formula	theory	remark	highest Γ-point phonon frequency [cm⁻¹]
L12 PtPd₃	HSE12s	without LO-TO splitting	221